1. monoclinic InGaZnO4 (#10), pair made of tin at the indium position and an indium vacancy, Ga and Zn ordered in rows, charge -1, spin 1/2, on the In site with 6 O at a mean 2.19 Å and the In site with 6 O at a mean 2.19 Å, about C1 symmetry, nucleus: Zn with 5 O at 1.97 to 2.20 Å, 2.02 Å from the atom with the most spin: DD-PBE0 on HSE06 geometries (remark: the isotropic part lacks core polarization) isotropic ⁶⁷Zn hyperfine coupling a -17.3 MHz, axial ⁶⁷Zn hyperfine coupling b (A∥ = a + 2b) 1.93 MHz